When the (0001) surface of Na2LiAu3 [P63/mmc] is calculated with RPBE, the dissociation barrier of adsorbed NH₃ (RPBE) is 1.26 eV, the dissociative adsorption barrier of gas-phase NH₃ (RPBE) is 0.67 eV, the E_ads(dissociated NH₃, adjacent fragments, RPBE) is -0.10 eV, the NH₃ dissociation TS energy (RPBE) is 0.67 eV and the DFT-RPBE adsorption energy Ead of molecularly adsorbed NH₃ is -0.59 eV.